Computed values

## Cs2AgCuBr6 [I4/mmm, #139]
HSE06 results
lattice constant a: 7.626 Å
lattice constant c: 11.74 Å
density: 4.457 g/cm³
mean distance to the nearest neighbour: 2.694 Å
shortest distance between two atoms: 2.349 Å

## ScRhCu2 [P4/mmm, #123]
r2SCAN results
density of states within about 0.4 eV of the Fermi level: 0.208 states/eV per atom

## Ca2Ir2GaSi [P4mm, #99]
rev-vdW-DF2 results
density of states within about 0.4 eV of the Fermi level: 0.422 states/eV per atom

## La3Pd3Ag3Al5Ga [Cm], close pair
HSE06 results
density of states within about 0.4 eV of the Fermi level: 0.531 states/eV per atom

## Zr6IrSn2 [P-62m], Pb substituting for Sn, 1 in 6
LDA results
density of states within about 0.4 eV of the Fermi level: 1.035 states/eV per atom

## MnCu4In [P63mc, #186], Cu_Mn^0, 36-atom supercell
r2SCAN results
mean outward shift of the defect site's first shell of neighbours: -0.014 Å
largest shift of a host atom: 0.075 Å

## Ca2RhF8 [C2/m, #12], (001)-oriented surface, 4.2 Å thin film
r2SCAN results
net moment: 0.1 μB/atom

## ordered TaW0.5Mo0.5P2 [P-6m2, #187], (11-20)-oriented surface, 8.1 Å thin film
mBEEF results
work function: 4.4 eV

## Cd2ZnS2Se [P1, #1], Hg_Cd (site 4 of 4), sublattice concentration 1/8
r2SCAN results
lattice constant a: 4.078 Å
lattice constant b: 7.126 Å
lattice constant c: 10.89 Å
mean distance from the doped site to its 4 nearest neighbours: 2.613 Å
change in volume per atom: 0.185 %

## Y2Pt9Sb [P4/mmm, #123]
r2SCAN results
density of states within about 0.4 eV of the Fermi level: 0.476 states/eV per atom

## ScSe [P63/mmc, #194], V_Se^0, 36-atom host supercell, Sc-rich regime
LDA results
remark: doubtful: it includes the strain energy of another functional's geometry
defect formation energy: 1.3 eV

## Zr2Ni4GaSb [P-3m1, #164], (10-10)-oriented surface, 10.7 Å thin film
HSE03+SOC results
remark: doubtful: it includes the strain energy of another functional's geometry
surface energy: 2.2 J/m2

## V2RhPd2 [I4/mmm, #139]
PET-OMat-S (machine-learned potential) results
bulk modulus: 188 GPa

## CuNb2O6, (100) surface slab, ~11 Å thick, indexed on the ordered crystal's axes, outermost O replaced by Se
HISS results
calculated band gap: 0.0 eV

## CoCuSnBi [P3m1, #156], Bi_i^0, 36-atom supercell
r2SCAN results
density of states within about 0.4 eV of the Fermi level: 0.557 states/eV per atom

## CsKS [P4/nmm, #129], (100)-oriented surface, 7.6 Å thin film
HSE06 results
calculated smallest direct gap: 2.261 eV

## Zn7Ga3 [P-1, #2]
HISS results
density of states within about 0.4 eV of the Fermi level: 0.201 states/eV per atom

## Ba3WO6 [C2/m, #12]
HSE06 results
calculated widest gap near the Fermi level: 4.035 eV
calculated gap between filled and empty levels: 4.035 eV

## Ru2PtCuAl2 [P4/mmm]
r2SCAN results
lattice constant a: 3.015 Å
lattice constant c: 8.827 Å
density: 10.65 g/cm³
mean distance to the nearest neighbour: 2.563 Å
shortest distance between two atoms: 2.534 Å

## Ca2N2S [C2/c, #15], (010)-oriented surface, 7.7 Å thin film
TM results
remark: doubtful: it includes the strain energy of another functional's geometry
surface energy: 0.8 J/m2

## Ca2Mg2CuP3 [P63/mmc, #194], Ca_Mg^0, 48-atom cell, chemical potentials of the pure elements
PBEsol results
defect formation energy: 0.2 eV

## LaNiFeAl2 [P4/nmm]
PBEsol results
net moment: 0.1 μB/atom

## Y2Hf2Ir3 [R-3m, #166], (10-11)-oriented surface, 11.7 Å thin film
LDA results
work function: 2.9 eV

## Na2CaSnBr6 [R3, #146], Li_Na (site 2 of 2), sublattice concentration 1/6
r2SCAN results
lattice constant a: 7.359 Å
lattice constant c: 19.97 Å
mean distance from the doped site to its 6 nearest neighbours: 2.821 Å
change in volume per atom: -1.794 %

## CaLa2Zn [Immm], neutral Ca-on-La antisite, 36-atom cell
PBEsol results
mean outward shift of the defect site's first shell of neighbours: 0.046 Å
largest shift of a host atom: 0.155 Å

## Ge4SSe3 [P21/m]
r²SCAN+rVV10 results
hole mass (harmonic mean over directions): 0.991 m_e
shear modulus (Hill average): 20.01 GPa
Young's modulus (Hill average): 48.68 GPa
Poisson's ratio (Hill average): 0.216

## Sc2Pd2Sn [R-3m, #166], (0001)-oriented surface, 9.8 Å thin film
rMS-RPBEl results
work function: 2.8 eV

## BaCaZnBi2 [Cmc21, #36], (100)-oriented surface, 7.1 Å thin film
PET-OMat-S (machine-learned potential) results
surface energy: 0.5 J/m2

## MAX-phase Ti2GaC
r2SCAN results
calculated band gap: 0.0 eV

## ordered Zn0.25Cd0.75SiAs2 [C2, #5]
MS1 results
hole mass (harmonic mean over directions): 0.191 m_e

## BaTiF5 [C2/c, #15], H_i^0, 42-atom supercell
r2SCAN results
net spin moment of the cell: 5 μB
largest spin moment on one atom: 0.752 μB

## ordered Mg0.5Zn0.5O [P3m1, #156], In_Mg (site 2 of 3), sublattice concentration 1/9
PBEsol results
substitution energy: 3.6 eV